Computed values

CsZr₃Bi₃Te (space group R3̄m, No. 166) / DFT (r2SCAN) / ratio of the second-smallest to the smallest plasma frequency: 7.7